DFT results

The reaction O-In(acac)2* + H2O → O-In(OH)(acac)* + Hacac (co-reactant's ligand exchange; following O-H* + In(acac)3 → O-In(acac)2* + Hacac; the grafted In is bonded to one O and one OH of the surface) on OH-terminated α-cristobalite SiO2(101) with 4.9 OH nm⁻² as single silanols (1.63 nm² cell) was studied in HSE06-D3(BJ)//r2SCAN+rVV10 (remark: r2SCAN+rVV10 missed its lab check on barriers; a higher saddle may lie on the way; a lower path may exist; the path ends above the lowest product, and the step's own rise may be far lower), where its overall barrier (largest rise from any state to a later one, desorption included) equals 2.21 eV.
Within r2SCAN+rVV10, the etch step *RuOCl + *Cl → RuOCl2(g) (the Ru is an adatom, and takes Cl from the terrace) on Ru(10-10) whose terrace holds 6.5 Cl atoms per nm² (0.92 nm² cell) (remark: not checked against measurements; r2SCAN+rVV10's magnetism here may be an artefact; the open-shell product is less sure; the saddle may be that of another motion) is found to have an overall barrier (largest rise from any state to a later one, desorption included) of 5.67 eV.
The ligand transfer F* + AlH(CH3)2 → H* + AlF(CH3)2, which hands H to a top Al atom (originally bonded to 5 F) on AlF3 (amorphous) (1.39 nm² cell) was studied in RPBE//r2SCAN+rVV10 (remark: r2SCAN+rVV10 missed its lab check on barriers; a higher saddle may lie on the way; a more strongly bound state lies off this path; one site of one small amorphous model; the barrier may be largely the molecule's release from another site), where its overall barrier (largest rise from any state to a later one, desorption included) equals 0.80 eV.